CSi2O6 (space group C222) by PBEsol -> mass density 2.600 g/cm³, nearest-neighbor distance averaged over all atoms 1.482 angstrom, cell parameter a 4.900 angstrom, unit-cell edge length b 8.133 angstrom, lattice constant c 5.261 angstrom, C-site bond length averaged over the 4 nearest neighbours 1.377 angstrom
cubic perovskite neodymium cobaltate (space group Pm-3m) by PBE (remark: not the ground state) -> mass density 7.643 g/cm³, nearest-neighbor distance averaged over all atoms 2.054 angstrom, cell parameter a 3.793 angstrom, Co-site bond length averaged over the 6 nearest neighbours 1.897 angstrom; vs experimental value: a = 3.777 Å (perovskite); NdCoO3 (perovskite, Pnma): density = 7.738 g/cm³ (from unit-cell volume)
AlInCu2 (space group P2/m) by PBE -> mass density 6.862 g/cm³, nearest-neighbor distance averaged over all atoms 2.645 angstrom, cell parameter a 4.508 angstrom, unit-cell edge length b 3.183 angstrom, lattice constant c 4.873 angstrom, lattice parameter β (conventional cell) 111.5 degrees
YInGa2O6 (space group R32) by PBEsol -> mass density 6.705 g/cm³, nearest-neighbor distance averaged over all atoms 2.001 angstrom, cell parameter a 5.381 angstrom, lattice constant c 13.01 angstrom, Ga-site bond length averaged over the 6 nearest neighbours 1.976 angstrom
face-centered cubic nickel by PBEsol -> mass density 9.385 g/cm³, nearest-neighbor distance averaged over all atoms 2.449 angstrom, cell parameter a 3.463 angstrom, Ni-site bond length averaged over the 12 nearest neighbours 2.449 angstrom; vs experimental value: density = 8.902 g/cm³ (cubic close-packed, 298 K), a = 3.517 Å (fcc)
AlB3N2P2 (space group P3m1) by PBE+D3(BJ) -> mass density 2.918 g/cm³, nearest-neighbor distance averaged over all atoms 1.843 angstrom, cell parameter a 2.605 angstrom, lattice constant c 14.47 angstrom, Al-site bond length averaged over the 6 nearest neighbours 2.605 angstrom
AuBiTe2O8 (space group P2), at 12 GPa by PBEsol -> mass density 8.688 g/cm³, nearest-neighbor distance averaged over all atoms 1.978 angstrom, shortest Au–neighbor distance in the first coordination shell 2.230 angstrom, maximum distance from Au to its first-shell neighbors 2.230 angstrom, volumetric change -16.68 %
Mn3CuF8 (space group P-42m) by PBEsol -> mass density 4.651 g/cm³, nearest-neighbor distance averaged over all atoms 2.060 angstrom, cell parameter a 5.129 angstrom, lattice constant c 5.162 angstrom, Cu-site bond length averaged over the 4 nearest neighbours 2.012 angstrom